DFT results

DFT-r2SCAN predicts that AgZnAl (P-3m1) has a ΔH_f of 0.0 eV per atom.